According to r2SCAN+rVV10, GeO2 [Pbca] has a shear modulus μ of 132 GPa and an E of 333 GPa. Experimentally, GeO2 (amorphous) has a Young's modulus of 43 GPa. Experimentally, GeO2 (amorphous, vitreous) has a shear modulus of 18.1 GPa (298 K).